formula  space group  system  method  remark  result
Al(CH$_{3}$)$_{3}$* ⟶ Al(CH$_{3}$)$_{2}$* + CH$_{3}$* on Al/Sc-terminated Al$_{3}$Sc(111) with a prior CH$_{3}$ areal density of 8.6 per nm²  -  slab cell with a surface area of 1.16 nm²  harmonic transition-state theory on rev-vdW-DF2  this method missed its lab check on clean surfaces' barriers; the barrier may be too high, as the path starts above the reactants' lowest state  log10 k$_{f}$(200 °C) in s⁻¹ -10.4; log10 k$_{f}$(300 °C) in s⁻¹ -6.7; log10 k$_{f}$(400 °C) in s⁻¹ -4.1; log10(k$_{rev}$/s⁻¹) at 300 °C, per site at unit coverages 5.2; common logarithm of the reaction probability per surface collision from the gas phase at 300 °C, layer blocking not included -18.8
reaction C2* → 2 C* on Al/Cu-terminated η2-CuAl(001) (axes b < c < a)  -  -  r2SCAN+rVV10//rev-vdW-DF2  the same calculation in rev-vdW-DF2 missed its lab check; the surface itself rearranges  activation energy from the adsorbed reactant 2.95 eV
amorphous InZnO_x (In/Zn = 1/2)  -  O atom (bonded to 4 Zn at 1.98 to 2.02 Å), pristine structure from quench run 5  DFT-r2SCAN  such values missed their lab check; a learned potential made the glass  ¹⁷O NMR quadrupolar coupling parameter C_Q -2.51 MHz; quadrupolar asymmetry parameter η$_{Q}$ 0.29
alpha-aluminum(III) oxide  R$\bar{3}$c  complex formed by La on the Al site and Si on the Al site, defect charge of +1  DFT-r2SCAN  such values missed their lab check  O 1s ΔBE (initial state, defective minus perfect crystal, 3-atom average at 1.5 Å from the defect center) 0.51 eV; O 1s ΔBE (initial state, defective minus perfect crystal, 3-atom average at 2.8 Å from the defect center) -0.04 eV; O 1s ΔBE (initial state, defective minus perfect crystal, 3-atom average at 2.9 Å from the defect center) 0.73 eV; O 1s ΔBE (initial state, defective minus perfect crystal, 2-atom average at 3.5 Å from the defect center) 0.52 eV; O 1s ΔBE (initial state, defective minus perfect crystal, 3-atom average at 4.2 Å from the defect center) 0.60 eV
gaseous Ta((CH3)3CNH)(N(CH3)2)3(SiH3)  -  -  ωB97X-D3(BJ)  -  dipole moment 3.48 D
free-standing (100) slab of cubic (Fm-3m) ZrO$_{2}$ with 6 cation layers  -  with 2 adsorbed H$_{2}$O per face in a 26 Å² surface unit cell  r2SCAN+rVV10  not checked against measurements; the film left that phase as it relaxed, and what it became depends on the search  excess stress per surface in the direction of the 5.08 Å cell edge (positive values tensile) -6.24 N/m; excess in-plane normal force per unit width per face perpendicular to the 5.08 Å cell edge (positive in tension) -3.05 N/m; magnitude of the excess stress σ$_{xy}$ per face (x along the 5.08 Å cell edge) 0.00 N/m
(101) surface of α-cristobalite SiO$_{2}$ with 4.9 Q³ silanols/nm²  -  band of the antisymmetric N-C stretch of CH2 bonded to C and N (mixed with the rock of CH3 bonded to C; rock of CH2 bonded to C and N; one mode per cell) at the reacting site after the step O-SiMe3* + SiH2(NEt2)2 → O-SiH2(NEt2)* + SiMe3(NEt2) (earlier: SiMe3(NMe2) binds at O-H and loses NMe2 as HNMe2), 1.6 nm² per periodic cell  rev-vdW-DF2  the product may have lower forms  avg. bond length (stretching bonds) 1.485 Å
a-InGaZnO$_{4}$ surface at a coverage of 6.9 OH/nm²  -  band of the O-H stretch of OH bonded to Ga (one mode per cell) at the reacting site after the step O-HfCl3* + H2O → O-HfCl2(OH)* + HCl (earlier: HfCl4 binds at O-H and loses Cl as HCl), 1.2 nm² per periodic cell  rev-vdW-DF2  such values missed their lab check in r2SCAN+rVV10; one small patch, and a learned potential made the glass; other bonds also changed, which the equation doesn't show; the product may have lower forms  vibrational frequency in the harmonic approximation 3678 cm^-1